Computed values

PBEsol gives LuCrRh6 (P4/mmm, #123) a DOS near E_F (about ±0.2 eV) of 0.827 states/eV per atom, a G_Hill of 127.8 GPa, a Hill-averaged Young's modulus of 324.5 GPa, a C11 of 367.1 GPa, a C12 of 181.6 GPa and a C13 of 166.6 GPa. SOGGA gives Ce2Cu2O2TeS (Imma, #74) a cell volume per atom of 16.8 Å³/atom. DD-PBE0 predicts that C12H10Cl2ZnN2O4 (P-1, #2) has a theoretical lowest direct band-gap energy E_dir of 5.557 eV. CHGNet 0.3.0 (machine-learned potential) predicts that KBe4As3 (P4/mmm, #123) has a bulk modulus B of 36 GPa. PBEsol+SOC predicts that Rb2K2AuBr2Cl (P2/m, #10) has a theoretical lowest direct band-gap energy E_dir of 3.084 eV. HSE06 gives IrSnTe4 (P2/m, #10) (P2/m configuration, 67% heteroatomic pairs) (remark: doubtful: it includes the strain energy of another functional's geometry) an energy relative to the ordered C2/m structure of -13.42 meV/atom. LDA predicts that CdSn2As2 (R-3m) (remark: doubtful: it includes the strain energy of another functional's geometry) has a ΔH_f of -0.06 eV per atom. LDA (VWN) predicts that TiNb2Mo (Immm) has a DOS near E_F (about ±0.2 eV) of 1.236 states/eV per atom and a Fermi-surface average of v_F of 3.748 10⁵ m/s. r²SCAN gives Y2W (I4/mmm, #139) (8 GPa) a volumetric change of -11.84 %. PBEsol gives ZrSnO4 (I4_1md, #109) a cell volume per atom of 12.5 Å³/atom. HSE06 gives FePdS2 (P-6m2, #187) (constrained to the VPdS2 lattice) a net spin moment of 0.74 μ_B/atom. r²SCAN gives LiNaTa2Se6 (Amm2, #38) a cell volume per atom of 34.4 Å³/atom. SevenNet-0 (machine-learned potential) predicts that RhAg3Cu4 (P2/m) has a minimum optical phonon frequency ω_min at the Γ point (imaginary modes negative) of 46.28 1/cm. LDA gives Fe4Ni5 (I4/mmm, #139) (remark: doubtful: it includes the strain energy of another functional's geometry) a ΔH_f of 0.03 eV per atom. MVS gives Hf5Ge3 (P6_3/mcm, #193) a DOS near E_F (about ±0.4 eV) of 0.436 states/eV per atom. r²SCAN gives Hf5TiC4N2 (C2/m, #12) a cell volume per atom of 11.8 Å³/atom. LDA gives Mg3Pt3Zn2 (Immm) a DOS near E_F (about ±0.2 eV) of 0.245 states/eV per atom. r²SCAN gives Ba3Lu2S6 (I4/mmm, #139) a cell volume per atom of 29.4 Å³/atom. HSE06 predicts that LiFeI4 (P2/m, #10) has a net spin moment of 0.83 μ_B/atom. optPBE-vdW gives BaHfSb2O8 (P-3m1) a cell volume per atom of 18.4 Å³/atom. LDA gives SrGe2I6 (C2/m, #12) ((001) biaxial strain, ε = -1%) a cell volume per atom of 36.0 Å³/atom. r²SCAN gives SrAg3Al2 (P6/mmm, #191) (-1.5% uniaxial deformation along [0001]) an a-axis lattice constant of 5.821 Å, a unit cell dimension c of 4.202 Å, a volumetric mass density of 6.265 g/cc, an average distance from each atom to its closest neighbor of 2.802 Å, a distance from silver to the closest atom in its first coordination shell of 2.690 Å and a longest Ag bond length in the first coordination shell of 2.910 Å. HSE06 gives PbSnO2 (Pmmn, #59) (constrained to the BaSnO2 lattice) a theoretical bandgap of 1.34 eV. TASK gives Re2SSeTe2 (P3m1, #156) a DOS near E_F (about ±0.4 eV) of 0.810 states/eV per atom. HSE06 gives LiNbIrAl (P4_2/mmc, #131) a DOS near E_F (about ±0.4 eV) of 0.168 states/eV per atom. PET-MAD-S 1.6 (machine-learned potential) predicts that Ta3MoC4 (Pm-3m, #221) has a cell volume per atom of 10.9 Å³/atom. MACE-MPA-0 (machine-learned potential) predicts that ScTaCo (P4/nbm, #125) has a minimum optical phonon frequency ω_min at the Γ point (imaginary modes negative) of 54.71 1/cm. HSE06 gives Mn2P2O7 (manganese(II) pyrophosphate) (P2_1/c, #14) a theoretical bandgap of 4.68 eV. r²SCAN+rVV10 gives NiOF3 (C2/m) (-0.8% uniaxial strain along [010]) a maximum local spin moment of 2.046 μ_B and a uniaxial stress σ (positive in tension) of -0.919 GPa. rVV10 gives ZnCoSe2 (P-4m2, #115) (remark: not the ground state) a cell volume per atom of 21.7 Å³/atom. r²SCAN predicts that Fe6SiGe (P4/mmm) (spins ferromagnetic) has a DOS near E_F (about ±0.2 eV) of 0.661 states/eV per atom, a DOS spin polarization near E_F of -35.63 % and a maximum local spin moment of 2.652 μ_B. r²SCAN+D3(BJ) gives C2H8ClN5O (P-1, #2) (under uniaxial strain of -4.5% in the [001] direction, other dimensions fixed) (remark: doubtful) an electron effective mass of 4.69 mₑ.